DFT results

crystal  case  method  remark  ε(+1/0) − E_VBM (orthorhombic HfO2) [eV]
O vacancy with 2 N in place of 2 O beside it near the interface of orthorhombic HfO2(100) on amorphous SiO2  at a depth of 0.7 Å in orthorhombic HfO2, measured from interface 1  r2SCAN meta-GGA  one site in one model; a metastable level in HSE06; includes a wider rearrangement of the stack; the same calculation in HSE06 missed its lab check  1.38